crystal, space group, case, method, "shortest Ge–Mo separation, defect charge 0 [Å]", "Ge off-site displacement, q = 0 [Å]"
2H-MoSe2, P63/mmc, Ge on Se's site, DD-RSH-CAM, 2.47, 0.05